{"compound": "NbMoCr2C2", "space_group": "P4mm, tetragonal", "method": "DFT-r2SCAN", "D(E) averaged from about 0.4 eV below to about 0.4 eV above EF [states/eV per atom]": 0.629}
{"compound": "(100) Rh5Ge3 surface", "space_group": "Pbam, orthorhombic", "system": "13.5 Å film", "method": "SevenNet-0 (machine-learned potential)", "surface energy per unit area [J m-2]": 1.41}